Computed values

rev-vdW-DF2 gives the H-transfer step from adsorbed CCHCH2CCCH2CH2CHO to the Ir(211) surface, CCHCH2CCCH2CH2CHO* → CCHCH2CCCH2CH2CO* + H* (remark: not checked against measurements) a reaction energy (each species adsorbed separately) of -0.51 eV.
HSE06+rVV10 on r2SCAN+rVV10 geometries gives single yttrium adatom on suspended monolayer MoSe2 (1H polytype) without defects (adsorbed state, 81-atom supercell of the sheet) a highest filled level relative to the vacuum (on the atom's side) of -3.98 eV and a lowest empty level relative to the vacuum (on the atom's side) of -3.54 eV.
DD-RSH-CAM + a hydrogenic model with r2SCAN's band mass predicts that interstitial Mg in Zn2SnO4 [P4122] (remark: a lower state may be missing; the guest may have taken a host atom's site; the host's gap may be too wide; this method missed its lab check) has a transition level above valence band (+2/+1) of 4.67 eV and a transition level below conduction band (+2/+1) of 0.11 eV.
rev-vdW-DF2//r2SCAN+rVV10 gives H-capped Si0.5Ge0.5(100)-(2×1) (one H per dimer atom) after uptake of 2.4 HCl per nm² (surface unit cell of 1.23 nm²) (remark: a rebuilt layer, which a real surface needn't reach; one random arrangement of the alloy; r2SCAN+rVV10 missed its lab check on level shifts) a shift of the vacuum level from the unmodified surface (against the potential deep in the slab) of 0.31 eV.
PBE0-D3(BJ)//ωB97X-D3(BJ) predicts that gaseous CF3CF=CH2 (name: 2,3,3,3-tetrafluoropropene) has a vertical ionization energy of 11.05 eV and an adiabatic ionization energy of 10.57 eV.
rev-vdW-DF2 on r2SCAN+rVV10 geometries gives one CO2 molecule in normal-density amorphous SiO2 generated by bond switching (diffusion bottleneck of a single cell, in an Si7O7 ring, centered 2.04 Å from the closest atom of the guest-free glass, closest contact d(C–O) = 2.38 Å) (remark: not checked against measurements; the glass is a bond-switching model) a barrier to permeation (highest point of the easiest path through the glass, relative to the free gas) of 1.05 eV and a barrier to diffusion (highest point of the easiest path through the glass, relative to the lowest site) of 1.41 eV.
PW6B95-D3(BJ)//ωB97X-D3(BJ) gives the gas-phase reaction SiCl(CH3)3 + Si(OH)(OSiH3)3 → Si(OH)(CH3)3 + SiCl(OSiH3)3 (second reactant: a molecular model of a lone silanol; surface modeled: silica) (remark: not checked against measurements) a reaction enthalpy at 298 K of 23.4 kJ/mol.
r²SCAN gives Te on Si's site at the Frank partial of interstitial type in Si [Fd-3m] (Burgers vector 1/3⟨111⟩, line along ⟨110⟩, fault plane (111), core structure: 5/7 ring, with every atom fourfold, one defect per 15.4 Å of line) (remark: this method missed its lab check) a binding energy to the dislocation (positive if they attract, Fermi level 0.16 eV above the valence band) of 0.85 eV and a binding energy to the dislocation (positive if they attract, Fermi level 0.42 eV above the valence band) of 1.17 eV.
harmonic transition-state theory on rev-vdW-DF2 predicts that the surface reaction Al(iPr-amd)I2(ads) → AlI2(ads) + iPr-amd(ads) on CoAl(110) (Al/Co termination) (iPr-amd: N,N'-diisopropylacetamidinate) (remark: this method missed its lab check on barriers; an adsorbate has partly split; only an estimate, as no saddle converged; further bonds break past the saddle) has a log10 of the forward rate constant in s⁻¹ (200 °C) of -25.7, a log10 of the forward rate constant in s⁻¹ (300 °C) of -19.3 and a log10 of the forward rate constant in s⁻¹ (400 °C) of -14.7.
HSE06 (partly with r2SCAN force constants) + T-matrix and Boltzmann transport gives a substitutional C impurity at the N site (C_N) in wurtzite AlN [#186] (net charge -1 per defect, number density 1 x 10^20/cm^3, scattering by free charge carriers excluded) (remark: the same calculation in r2SCAN missed its lab check on dopants that give free carriers; the defect's scattering is probably a little low; the change in the bonds probably reaches beyond the atoms calculated) a mean phonon-defect scattering rate from the force-constant change alone (2 THz) of 0.047 ns⁻¹, a mean phonon-defect scattering rate from the force-constant change alone (3 THz) of 0.30 ns⁻¹, a mean phonon-defect scattering rate from the force-constant change alone (4 THz) of 1.1 ns⁻¹, a mean phonon-defect scattering rate from the force-constant change alone (6 THz) of 11 ns⁻¹, a mean phonon-defect scattering rate from the force-constant change alone (8 THz) of 28 ns⁻¹ and a mean phonon-defect scattering rate from the force-constant change alone (12 THz) of 12 ns⁻¹.
CCSD(T)//ωB97X-D3(BJ) predicts that the gas-phase ion-pair formation e⁻ + TaO(OH) → TaO⁺ + OH⁻ + e⁻ (remark: not checked against measurements) has a thermochemical threshold energy at 0 K of 11.20 eV.
DD-PBE0 on HSE06 geometries predicts that a complex of a substitutional N impurity at the O site and a missing O atom (N_O–v_O) in alpha-Al2O3 [#167] (charge 0, spin 1/2, about C1 symmetry, nucleus: Al with 5 O at 1.87 to 2.04 Å and 1 N at 1.88 Å, 5.76 Å from the atom with the most spin) has a quadrupole coupling eQVzz/h of ²⁷Al of -7.33 MHz and a net spin on the atom (in its Voronoi cell) of 0.008 electrons.
GGA-PBEsol gives the band of the bend of OH bonded to Ga (mixed with the bend of OH bonded to two Ga; the 3rd highest in wavenumber of 4 such; one mode per cell) on hydroxylated β-Ga2O3(010), with 5.8 terminal OH and 5.8 bridging OH per nm² (1.4 nm² cell) (remark: not checked against measurements) an infrared intensity (per cell, field normal to the surface) of 0.4 km/mol.
r2SCAN with spin–orbit coupling predicts that tetragonal ScAu2 [#139] (r2SCAN-relaxed structure) has a product ρλ of resistivity and mean free path (constant mean free path, along a) of 15.5 ×10⁻¹⁶ Ω m², a product ρλ of resistivity and mean free path (constant mean free path, along c) of 19.4 ×10⁻¹⁶ Ω m² and a product ρλ of resistivity and mean free path (constant mean free path, from the conductivity's mean over directions) of 16.6 ×10⁻¹⁶ Ω m².
rev-vdW-DF2 gives MoO2(HBr)(NH2) on β-Mo2N(001) with both Mo and N atoms in the terminating layer (remark: some starts fell apart, so it may be short-lived) a shortest bond from adsorbate Mo to surface Mo of 2.71 Å, a shortest bond from adsorbate N to surface Mo of 2.16 Å, a shortest bond from adsorbate O to surface Mo of 2.00 Å, a Mo-Br bond length within the adsorbate of 2.80 Å, a Br-H bond length within the adsorbate of 1.51 Å and a Mo-N bond length within the adsorbate of 2.17 Å.
HSE06 on r2SCAN+rVV10 geometries predicts that wurtzite GaN with In on 33.3% of the cation sites ((0001) film at 0% biaxial strain, one quasi-random Ga32In16N48 cell, lowest unconstrained path found for polarization reversal in 48 formula units) has a theoretical band gap (at the transition state) of 2.1 eV.
rev-vdW-DF2 gives N2 adsorbed on Ru(0001) precovered with 9.8 NH per nm² (1.02 nm² cell) (remark: the layer rearranges into a higher form than its reference, and a lower one may exist) a shortest bond from adsorbate N to surface Ru of 1.95 Å and a N-N bond length within the adsorbate of 1.13 Å.
collision-limit rate theory on ωB97M-V//ωB97X-D3(BJ) predicts that the metathesis reaction AlF3 + Al(CH3)2Cl → AlClF2 + Al(CH3)2F in the gas phase (remark: not checked against measurements; no saddle was found, and the real rate may be far lower; the pair may be trapped as a complex) has a log10 of an upper bound on the rate constant in cm³ molecule⁻¹ s⁻¹ (100 °C, high-pressure limit) of -9.5, a log10 of an upper bound on the rate constant in cm³ molecule⁻¹ s⁻¹ (200 °C, high-pressure limit) of -9.5, a log10 of an upper bound on the rate constant in cm³ molecule⁻¹ s⁻¹ (300 °C, high-pressure limit) of -9.5 and a log10 of an upper bound on the rate constant in cm³ molecule⁻¹ s⁻¹ (400 °C, high-pressure limit) of -9.4.
scalar-relativistic CCSD(T) predicts that an isolated neutral As–Nb atom pair (pair energy minus the sum of the isolated-atom energies, lowest state found) (remark: not checked against measurements) has an interaction energy (0.9 Å apart) of 245.9 eV, an interaction energy (1 Å apart) of 159.6 eV, an interaction energy (1.1 Å apart) of 104.2 eV, an interaction energy (1.2 Å apart) of 67.97 eV, an interaction energy (1.3 Å apart) of 43.61 eV and an interaction energy (1.4 Å apart) of 27.45 eV.
ωB97M-V//ωB97X-D3(BJ) predicts that the gas-phase dissociation nBu⁻ → nPr⁻ + CH2 (parent molecule: butyl radical) (remark: not checked against measurements; the ion is at best metastable) has a dissociation energy at 0 K of 4.24 eV.
r²SCAN predicts that an O atom (bonded to 2 Ga and 1 Zn; 3.07 Å from the defect) at interstitial H (charge +1; as a hydroxyl; nearest metals Ga at 2.4 Å, In at 2.6 Å, Zn at 2.8 Å, Ga at 3.2 Å and Zn at 3.3 Å) in low-density amorphous InGaZnO4 (4.75 g/cm³) (remark: such values missed their lab check; a learned potential made the glass) has a quadrupole coupling C_Q of ¹⁷O of 3.69 MHz and a field-gradient asymmetry η of 0.66.
RPBE predicts that interstitial Ge (Ge_i) in cubic CoSi2 [#225] (remark: not checked against measurements) has a formation energy relative to that of Ge's most stable site (extreme Co-rich limit, where a native defect costs no energy) of 3.23 eV, a formation energy relative to that of Ge's most stable site (extreme Si-rich limit, where a native defect costs no energy) of 2.92 eV and a formation energy relative to that of Ge's most stable site (chemical potentials midway between their two extremes) of 3.00 eV.
B2GP-PLYP-D3(BJ)//ωB97X-D3(BJ) gives the CF2Br⁺ + I + 2e⁻ channel in electron ionization of gaseous CF2BrI (remark: this method's mean absolute error is over its lab check's limit) a thermochemical threshold energy at 0 K of 10.35 eV.
RPBE predicts that one adsorbed N atom on an Al(111) substrate (remark: the same calculation in r2SCAN+rVV10 missed its lab check on barriers) has a hopping diffusion barrier in the easiest direction of 0.790 eV.